Simulation summary

Ru(0001) with a quarter monolayer of atomic oxygen adsorbed at hcp hollows in a (2×2) arrangement, C atom (bonded to 3 H and N; C-N 1.42 Å; one of 2 alike) of intact adsorbed ZrCp(NMe2)3, coverage = 0.99/nm2 | r2SCAN ΔSCF on r2SCAN+rVV10 geometries (remark: not checked against measurements) | C 1s BE shift (adsorbate-free surface WF added, ref. C bonded to 3 H and N in ZrCp(NMe2)3 gas): -0.56 eV
gas-phase ion-pair formation e⁻ + SnH(OMe)3 → SnH(OMe)2⁻ + OCH3⁺ (rearranged) + e⁻ | CCSD(T)//ωB97X-D3(BJ) (remark: not checked against measurements) | 0 K thermochemical limit for the reaction: 7.96 eV
amorphous indium gallium oxide with an atomic In:Ga ratio of 3:1, O atom (bonded to 3 In; to 4 In without the defect; 2.70 Å from the defect) at an O vacancy holding one H (charge +1; as H on metal; the missing O was bonded to 3 In and 1 Ga; nearest metals In at 2.0 Å, In at 2.1 Å, Ga at 2.1 Å, In at 2.7 Å and Ga at 3.7 Å) | r2SCAN (remark: not checked against measurements; a learned potential made the glass; without the cell's charged background, about 0.2 eV higher per unit of positive charge; with the core hole its sign may differ) | initial-state ΔBE(O 1s) vs. the O mean in the defect-free film: -0.15 eV | O 1s binding energy shift in the initial-state approximation, relative to the same atom without the defect: 0.24 eV
a free-standing (101) film of 6 cation layers cut from anatase (I41/amd) TiO2, 2×1 cell, bare, doped with 2 Al for Ti and 1 O vacancy per 39 Å² cell, dopants in the second cation layer | r2SCAN+rVV10 (remark: not checked against measurements) | dopant-induced mean bond-vector change of cation layer 1 (layers counted from the face near the dopants): 0.09 Å | dopant-induced mean bond-vector change of cation layer 2 (layers counted from the face near the dopants): 0.53 Å | dopant-induced mean bond-vector change of cation layer 3 (layers counted from the face near the dopants): 0.08 Å | dopant-induced mean bond-vector change of cation layer 4 (layers counted from the face near the dopants): 0.03 Å | dopant-induced mean bond-vector change of cation layer 5 (layers counted from the face near the dopants): 0.01 Å | dopant-induced mean bond-vector change of cation layer 6 (layers counted from the face near the dopants): 0.01 Å
orthorhombic titanium monosilicide (space group Pnma, no. 62), Nb diffusion by exchange with a vacancy, substituting for Ti, with an Ti vacancy partner, cell setting b < c < a | optB86b-vdW on r2SCAN geometries (remark: not checked against measurements; activation energies built on it missed their lab check) | Em along [010]: 3.75 eV | upper-bound activation energy for migration in three dimensions: 4.24 eV | maximum saddle-point energy of the dopant-moving jumps, with the lowest dopant–vacancy pair as zero: 3.75 eV
amorphous HfO2 with 6.7 OH per nm², band of the O-H stretch of OH bonded to two Hf (2 modes per cell) at the reacting site before the step O-H* + MoO2Cl2 → O-MoO2Cl* + HCl, 1.2 nm² cell | PBEsol (remark: not checked against measurements; one small patch, and a learned potential made the glass) | out-of-plane IR intensity per cell: 65 km/mol
AlSb (F-43m) with Sn on 1.56% of the Al sites (2.7×10²⁰ cm⁻³), periodic array of neutral dopants, at the undoped r2SCAN+rVV10 lattice, no spin-orbit coupling | r2SCAN (remark: not checked against measurements) | theoretical mean in-gap impurity-band position ⟨EIB⟩ − E_VBM: 1.39 eV | theoretical lower edge of the in-gap impurity band relative to the VBM: 1.12 eV | theoretical highest energy of the in-gap dopant band relative to the VB edge: 1.47 eV | filling fraction of the dopant-induced band in the gap: 49 % | degree of localisation on Sn of the impurity band in the gap: 20 % | contribution of the atoms neighboring Sn to the in-gap impurity band: 44 %
α-cristobalite SiO2(101) surface with 4.9 single silanol groups/nm², reaction O-W(NtBu)2(NMe2)* + H → O-W(NtBu)2(NMeCH2)* + H2 (hydrogen abstraction by a radical; following O-H* + W(NtBu)2(NMe2)2 → O-W(NtBu)2(NMe2)* + HNMe2; the grafted W is bonded to one O of the surface), simulation cell of area 1.63 nm² | r2SCAN+rVV10 (remark: not checked against measurements) | ΔE_rxn (separated reactants → separated products): -0.66 eV | reaction energy from isolated reactants to adsorbed products (before desorption): -0.70 eV | desorption energy E_des of the gaseous product: 0.05 eV
hydroxylated α-Al2O3(0001), with 15.3 bridging OH per nm², loss peak (mostly the antisymmetric C-H stretch of CH3 bonded to Si) in the infrared difference spectrum (after less before, reacting groups only, field normal to the surface, 20 cm-1 line width) of the step O-SiMe3* + TiCl4 → O-TiCl3* + SiMe3Cl (earlier: SiMe3(NMe2) binds at O-H and loses NMe2 as HNMe2), 1.4 nm² cell | r2SCAN+rVV10 (remark: such values missed their lab check in r2SCAN+rVV10; the product may have lower forms) | ω_harm: 3081 cm-1
HF-loaded (3.8 per nm²) GaN(0001) with 75 % F coverage relative to top-layer Ga, cell area 1.05 nm² | r2SCAN+rVV10 (remark: a rebuilt layer, which a real surface needn't reach; from a provisional projection; the polar slab has an unscreened field) | mean ICOHP per H-N bond, added H with 1 N neighbors: -8.88 eV | average covalent bond order ICOBI between H and N for newly added H bonded to 1 N: 0.82
Al4Sb3As (space group P-43m), Sr on Al's site, an ordered alloy | DD-RSH-CAM (remark: this method missed its lab check on levels) | ZPL energy for electron capture by the 0 charge state: 0.99 eV | structural relaxation energy after a defect of charge 0 captures an electron: 0.20 eV | avg. phonon energy (e⁻ capture at q = 0): 20 meV | classical activation energy for non-radiative electron capture by a centre of charge 0: 0.80 eV | PL peak position for radiative electron capture by the 0 charge state: 0.79 eV | full width at half maximum of the emission band at room temperature for electron capture at charge 0: 0.24 eV
a shorted capacitor of wurtzite Al0.86Sc0.14N (0001) between W-ended WN(0001) electrodes, 8 cation planes thick, ordered alloy with zigzag chains of the rarer cation, NiAs-type WN strained to fit the film, abrupt single-domain model | r2SCAN+rVV10 (remark: the same calculation in HSE06 missed its lab check) | n-type SBH (polarization away from the interface): 1.36 eV | EC − EF at the interface that the polarisation points towards: 2.12 eV | p-type SBH (polarization away from the interface): 2.57 eV | p-type Schottky barrier with polarisation pointing towards the interface: 1.81 eV